Simulation summary

Formula & Space group & Method & Optical reflectivity R at 450 nm [%] & Optical reflectivity R at 550 nm [%] & Optical reflectivity R at 633 nm [%] & Optical reflectivity R at 650 nm [%] \\
\hline
Y₄ON₃ & No. 221 & r2SCAN & 16 & 7 & 3 & 8 \\
VW2Mo & P4/mmm & r2SCAN & 55 & 54 & 59 & 59 \\
Ba2SrZn3 & P4/mmm & r2SCAN & 65 & 59 & 58 & 57 \\
Sr₃Zn₂In₄ & No. 12 & r2SCAN & 51 & 55 & 58 & 58 \\
Zr₂NiN & No. 63 & r2SCAN & 48 & 52 & 56 & 56 \\
Pd₄Cu₃Bi & No. 123 & r2SCAN & 55 & 60 & 62 & 63 \\
SrCu₂SeS & No. 63 & r2SCAN & 25 & 35 & 36 & 35 \\
BaCuSnAs₂ & No. 12 & r2SCAN+rVV10 & 42 & 43 & 40 & 39 \\
TaNb₆Pt & No. 38 & r2SCAN & 56 & 65 & 68 & 68 \\
Sc₂CoCuGa₄ & No. 38 & r2SCAN & 50 & 52 & 54 & 54 \\
NaCl-type samarium bismuthide & - & r2SCAN+rVV10 & 41 & 40 & 40 & 40 \\
ZrMo₄ & No. 87 & r2SCAN & 58 & 59 & 61 & 62 \\
HfTaNb₂ & No. 225 & r2SCAN & 41 & 40 & 67 & 71 \\
CaAu₄Sn₅ & No. 71 & r2SCAN & 53 & 63 & 65 & 65 \\
Heusler ErAg₂In & - & r2SCAN & 52 & 62 & 56 & 56 \\
ZrSiSb₂ & No. 6 & r2SCAN & 54 & 55 & 58 & 58 \\
Ca2Rh3P2 & C2/m & r2SCAN & 42 & 44 & 48 & 50 \\
V3W2 & C2/m & r2SCAN & 54 & 56 & 57 & 58 \\
Ag₂CuSiTe₄ & No. 82 & r2SCAN+rVV10 & 27 & 25 & 24 & 25 \\
YIrGe & No. 62 & r2SCAN & 41 & 43 & 41 & 42 \\
ScAuIn₂ & No. 139 & r2SCAN & 58 & 65 & 69 & 69 \\
Cu₂MnSbO₄ & No. 164 & r2SCAN+U & 22 & 23 & 21 & 22 \\
Na₂AuSb₂ & No. 12 & r2SCAN+rVV10 & 43 & 39 & 38 & 37 \\
Sr₂MgAu₄Al₃ & No. 115 & r2SCAN & 70 & 69 & 71 & 71 \\